Computed values

TaSi2 (P6_222), S_i diffusion, kick-out configuration with S in place of Si at the energy minimum, transport along the fastest axis [001]
functional: r²SCAN + harmonic transition-state theory
remark: not checked against measurements; one saddle of the network is mostly a move of host atoms, with an assumed prefactor; most of the impurity would be trapped at vacancies, so a measured diffusivity would be lower; reaching this path from the most stable site may cost more
base-10 logarithm of the diffusivity D (m²/s) at 100 °C: -17.1
base-10 logarithm of the diffusivity D (m²/s) at 400 °C: -12.6
base-10 logarithm of the diffusivity D (m²/s) at 800 °C: -10.6
activation energy for diffusion from the Arrhenius slope at 400 °C: 0.73 eV
base-10 logarithm of the Arrhenius prefactor for diffusion in m²/s at 400 °C: -7.2

(101)-oriented α-cristobalite SiO2 with surface concentrations of 2.4 × 10¹⁴ OSi(CH3)3/cm² and 2.4 × 10¹⁴ OH/cm², C atom (in a molecule with no bond to the surface; bonded to 4 C) of intact adsorbed tBuCOOH, at a coverage of 0.61/nm²
functional: PBEsol ΔSCF on r²SCAN+rVV10 geometries
remark: not checked against measurements; one of several forms of this termination; at best metastable, as a reacted form is lower
core-level C 1s binding-energy shift (relative to C bonded to 4 C in gaseous tBuCOOH): -0.81 eV

bare monoclinic HfO2(001), Co atom (bonded to 7 C, and to 2 Hf of the surface) of intact adsorbed CoCp(CO)2, coverage 0.95 per nm²
functional: HSE06 ΔSCF on r²SCAN+rVV10 geometries
remark: not checked against measurements; the surface is metastable, as it has a lower form; a bond of the surface opens; less sure for a transition metal in a compound
Co 2p3/2 binding energy shift with respect to Co bonded to 7 C in gas-phase CoCp(CO)2: -1.24 eV

ordered GeSe0.75S0.25 (P-1), silicon substitutional on selenium (Si_Se), ordered-alloy cell, site 2i, Ge coordination number 3, mean interatomic distance to these Ge atoms 2.57 Å
functional: r²SCAN+rVV10
r_min(Si–Ge), charge state q = -2: 2.46 angstrom
Si displacement from the ideal lattice site, charge state -2: 0.09 angstrom

pristine α-Al2O3(0001), Cl atom (bonded to Al of the surface) of reacted NbCl5 (split into Cl4Nb (on Al and O) and Cl (on Al)), at a coverage of 0.73/nm²
functional: PBEsol ΔSCF on r²SCAN+rVV10 geometries
remark: not checked against measurements; other products may be lower
ΔBE Cl 2p3/2 vs. gaseous NbCl5 reference averaged over 5 Cl atoms bonded to Nb: -2.78 eV

Ti5Si3 (P63/mcm), He trapped at a vacancy of Ti, the lowest of the inequivalent Ti sites, He next to 8 Ti and 6 Si
functional: r²SCAN+rVV10 on rescaled r²SCAN geometries
remark: not checked against measurements
binding energy of interstitial helium to the vacancy excluding ZPE (positive for attraction): 0.86 eV
vacancy trap binding energy for the helium interstitial (attraction positive, r2SCAN ZPVE included): 0.85 eV

free-standing defect-free H-phase WSe2 monolayer with one Ta adatom, at 4% biaxial tensile strain
functional: rev-vdW-DF2 on r²SCAN+rVV10 geometries
remark: the same calculation in r2SCAN+rVV10 missed its lab check; may not be converged
ΔETS for atom permeation, referenced to the gas-phase atom: -1.17 eV

C-doped AlSb (F-43m, 6.25% of Sb sites substituted, 1.1×10²¹ cm⁻³), periodic dopant array, charge state q = 0, cell fixed to the undoped r2SCAN+rVV10 lattice, no SOC
functional: LAK on r²SCAN geometries
remark: not checked against measurements
Fermi level position below the VBM in a rigid-band model of the undoped host with the same number of holes: 0.281 eV
Fermi-level DOS of the undoped crystal in the rigid-band approximation (RBA) at the same hole density p: 6.1e+21 per eV per cm³